zinc-blende AlN doped with 6.25% Ca on the cation sublattice and compensated by 2.08% vacancies on the N sublattice, stress-free, one quasi-random Al45Ca3N47 cell by HSE06 on r2SCAN+rVV10 geometries (remark: not checked against measurements) → energy relative to the wurtzite phase 63.5 meV per formula unit
polar orthorhombic (Pca21) Hf0.75Zr0.25O2 with Y on 12.5% of the cation sites and compensating vacancies on 3.12% of the O sites, stress-free, one quasi-random Hf21Zr7Y4O62 cell, uniform polarization reversal with oxygen crossing the cation planes, through Pbcm by HSE06 on r2SCAN+rVV10 geometries → computed bandgap energy (at the transition state) 4.79 eV
clean GaN(10-10) surface, N atom (in H3N2; bonded to H and N, and to Ga of the surface) of the adsorbed product of the step N2H4 → NHNH2* + H* (N2H4 dissociates at a bond to H), coverage 1.01 per nm² by r2SCAN ΔSCF on r2SCAN+rVV10 geometries (remark: not checked against measurements; the product may have lower forms) → chemical shift ΔE_b of the nitrogen 1s binding energy relative to nitrogen bonded to 2 hydrogen atoms and to nitrogen in N2H4 vapour -2.25 eV, initial-state contribution to the N 1s core-level shift relative to N bonded to 2 H and N in gas-phase N2H4 0.41 eV, final-state contribution to the N 1s core-level shift relative to N bonded to 2 H and N in gas-phase N2H4 -2.66 eV
pristine AlN(10-10), ordered monolayer of the thiol C4H10S (R-SH → RS* + H*, R = butyl, H* on a surface anion) by r2SCAN+rVV10 on rev-vdW-DF2 geometries (remark: this kind of calculation missed its lab check) → packing density with the lowest energy per molecule among 2.59, 3.24 and 4.32 3.24 molecules/nm²
Si dangling bond back-bonded to two Si atoms and one O atom near the interface of a Si(001)/SiO2/Al-doped HfO2 stack, 0.4 Å into the Si from interface 4, the lower (001) face of Si against SiO2, total charge 0, reaction: Si• + H2 → Si-H + H by r2SCAN + transition-state theory with a kT/h prefactor (remark: one path at one site in one model; the released atom ends up bonded, not free; an end point may not be fully relaxed; more than one step, with one saddle converged; the same calculation in HSE06 missed its lab check) → log10(k_rev/s⁻¹) with zero-point energy correction at 125 °C 4.0, log10(k_rev/s⁻¹) with zero-point energy correction at 400 °C 7.9
clean Rh(111), N atom (in a molecule with no bond to the surface; bonded to 2 C and Si) of intact adsorbed SiH3(NiPr2), coverage 1.01 per nm² by r2SCAN ΔSCF on r2SCAN+rVV10 geometries (remark: not checked against measurements; at best metastable, as a reacted form is lower; the hole is probably overscreened in this small cell) → ΔBE(N 1s) vs. N bonded to 2 C and Si in SiH3(NiPr2)(g) (adsorbate-free surface work function added) -0.59 eV, final-state (screening) part of the N 1s shift (relative to N bonded to 2 C and Si in gaseous SiH3(NiPr2), after adding the adsorbate-free surface's work function) -1.52 eV
homogeneous gas-phase protolytic reaction between TaBr5 and CH3SH producing Ta(CH3S)Br4 and HBr by CCSD(T)//ωB97X-D3(BJ) (remark: the same calculation in ωB97M-V missed its lab check on transition metals' reaction enthalpies) → enthalpy change from reactants to products at 298 K 11.8 kJ/mol
ferroelectric orthorhombic HfO2, N_O–Ta_Hf, in its lowest form at each charge by HSE06 (remark: not checked against measurements) → charge-state +1 relaxation volume, Fermi level pinned to the valence band edge -1.8 Å3, trace of the relaxation volume tensor for q = +1, E_F at the CBM -0.4 Å3
clean Ag(111), band of the antisymmetric C-H stretch of CH3 bonded to N (4 modes per cell) at the reacting site after the step SiMe3(NMe2) → SiMe3* + NMe2*, 1.2 nm² cell by rev-vdW-DF2 (remark: the product may have lower forms) → avg. bond length (stretching bonds) 1.110 Å
reaction Ru(CH2CHCH2)2(cod)* → Ru(cyclo[CCH2CH2CHCHCH2CH2CH])(CH2CHCH2)2* + H* on Ru(0001) precovered with 7.5 CO per nm², 1.59 nm² cell, cod: 1,5-cyclooctadiene by RPBE//rev-vdW-DF2 (remark: the barrier may be too high, as the path starts above the reactants' lowest state; any barrier to entering the layer is left out) → transition-state energy relative to the gas-phase reactant 4.10 eV
stibnite Sb2S3 (Pnma), H_S, on the 4c site with 3 Sb neighbours at a mean 2.75 Å by DD-RSH-CAM (remark: this method missed its lab check) → upper limit of the stable charge-state range 1 e, lowest charge state that is stable -1 e
bare rutile TiO2(110), ordered monolayer of the sulfonic acid C10H5F17O3S (R-SO3H → RSO3* + H*, R = 1H,1H,2H,2H-perfluorodecyl, H* on a surface anion), 2.09 molecules per nm², 2 per cell by optB88-vdW on rev-vdW-DF2 geometries (remark: not checked against measurements; sensitive to the slab's thickness) → SAM formation energy per molecule vs the unfunctionalized surface and gas-phase precursor (negative if exothermic) -3.46 eV
bond cleavage in SiH2Cl2* giving SiH2Cl* + Cl* on Si-terminated C54-TiSi2(111) after preadsorption of 5.9 I atoms nm⁻², 1.36 nm² cell by harmonic transition-state theory on RPBE//rev-vdW-DF2 (remark: the surface itself rearranges; the layer rearranges into a lower form than its reference; the layer has a lower arrangement that the search missed; counts from the reactant's rearranged layer; the saddle is mainly another motion than the bond's breaking; the reactant is unbound in this method, so this means little) → log10(k_f/s⁻¹) at 200 °C -9.0, log10(k_f/s⁻¹) at 300 °C -5.5, log10(k_f/s⁻¹) at 400 °C -3.1
Ir(EtCp)(cod) adsorbed on Ir(211) precovered with 5.5 H per nm², 1.82 nm² cell, cod: 1,5-cyclooctadiene by optB88-vdW//rev-vdW-DF2 (remark: the same calculation in rev-vdW-DF2 missed its lab check on clean surfaces; an adsorbate's ring lies on the surface, and has nearly left its metal) → adsorption energy E_ads (negative = bound) -2.74 eV, E_ads − E_ads(clean surface), positive if weaker 1.41 eV
monolayer WS2, etch step F2(g) → 2 F (together on 1 S) (F2 breaking its F-F bond), 1.39 nm² cell by rev-vdW-DF2//r2SCAN+rVV10 (remark: not checked against measurements) → E(product) − E(separated reactants) -1.68 eV
B-Ta2O5 (C2/c), Sn_Ta by DD-RSH-CAM → nearest-neighbour Sn–O distance, charge state 0 1.98 Å, distance of the Sn atom from the lattice site, charge 0 0.18 Å, nearest-neighbour Sn–O distance, charge state -1 1.96 Å, distance of the Sn atom from the lattice site, charge -1 0.07 Å
rutile SnO2 (P42/mnm), N on O's site, net spin 0 μB at charge +5 and 1 μB at charge +4 by HSE06 (remark: it has rearranged away from the named sites; the same atoms are lower as another defect; an unsure charge correction; such barriers missed their lab check, and real ones can be far lower) → Marcus activation energy for electron capture by the defect in charge state +5 0.14 eV, classical activation energy for hole capture at charge +4, from the CC diagram 0.26 eV, hole capture barrier from Marcus theory (initial charge state +4) 0.25 eV
amorphous phase of Al2SiO5, reaction Si-O + HCl → Si-Cl + H-O of one molecule with one Si-O bond, mean over 2 typical bonds by rev-vdW-DF2 on r2SCAN+rVV10 geometries (remark: barely checked against measurements; a learned potential made the glass; probably about 0.2 eV too low, to judge by coupled cluster on molecules; the search is unsure in glasses with a metal; many such bonds gave no path; the molecule may have easier ways to react; at some sites it includes the molecule's move from another atom, where it may react more easily) → barrier height from the molecule's lowest-energy configuration adjacent to the bond 1.93 eV
In-Zn-O in the amorphous phase (In:Zn at. ratio 5:1), O atom (bonded to 4 In; 3.32 Å from the defect) at interstitial H (charge -1; as H on metal; nearest metals In at 1.8 Å, In at 2.1 Å, In at 2.8 Å, In at 3.1 Å and In at 3.2 Å) by LAK on r2SCAN geometries (remark: such values missed their lab check; a learned potential made the glass; usually not the lowest form at this charge) → electric quadrupole coupling constant C_Q of the O-17 nucleus 2.06 MHz
polar orthorhombic (Pca21) ZrO2 with In on 6.25% of the cation sites and compensating vacancies on 1.56% of the O sites, (111) film at 0% biaxial strain, one quasi-random Zr30In2O63 cell, uniform polarization reversal with the polar and spacer layers swapping roles by PBEsol (remark: not checked against measurements) → polarization switching barrier 35.3 meV per formula unit, total energy change on polarization reversal with the dopant configuration frozen 10.7 meV per formula unit, switched charge density along c divided by two (P_s) 50.2 μC/cm2
β-Si3N4 (10-10) surface without adsorbates, surface Si atom (bonded to 3 N, and to N of the adsorbate; 0.4 Å above the adsorbate-free surface's top heavy atom; Si-N 1.67 to 1.77 Å, Si-adsorbate N 1.81 Å) beside reacted Hf(NMe2)4 (split into C6H17HfN3 (on N and Si), H (on N) and C2H6N (on Si)), coverage 0.76 per nm² by r2SCAN ΔSCF on r2SCAN+rVV10 geometries (remark: its lab check passed, but had no case like this; other products may be lower) → Si 2p3/2 core ionization energy (relative to the vacuum level of the surface with no adsorbate, calibrated using one experimental peak) 108.40 eV, ΔE_B(Si 2p3/2) relative to the substrate line 1.01 eV, ΔBE_initial(Si 2p3/2) vs. substrate peak 1.05 eV, final-state contribution to the Si 2p3/2 core-level shift relative to the substrate peak -0.04 eV
hydroxyl-terminated α-Al2O3(0001) (15.3 μ-OH/nm²), band of the O-H stretch of weakly hydrogen-bonded OH bonded to two Al (one mode per cell) at the reacting site before the step O-MoCl4* + H2O → O-MoCl3(OH)* + HCl (earlier: MoCl5 binds at O-H and loses Cl as HCl), 1.4 nm² cell by PBEsol (remark: such values missed their lab check in r2SCAN+rVV10) → wave number (harmonic) 3567 cm^-1
zinc-blende GaAs, O_As–Te_As, charge +1, spin 1/2, about C1 symmetry, nucleus: Ga with 4 As at 2.45 Å, 4.05 Å from the atom with the most spin, the higher in isotropic coupling's size of 2 such by r2SCAN on HSE06 geometries (remark: this charge is never the stable one; the isotropic part lacks core polarization; in a test radical the isotropic part was over 25% off the all-electron value) → isotropic hf interaction constant a of ⁶⁹Ga 122 MHz, b(⁶⁹Ga) (axial hf term, A∥ = a + 2b) 5.94 MHz
P42/nmc tetragonal Hf0.75Zr0.25O2, Ca on 3.12% of cation sites, compensating O vacancies on 1.56% of O sites, stress-free, one quasi-random Hf23Zr8CaO63 cell by r2SCAN+rVV10 → mean Z* of Ca 2.54 e, mean Z* of Hf 5.27 e, mean Z* of Zr 5.34 e, mean Z* of O -2.64 e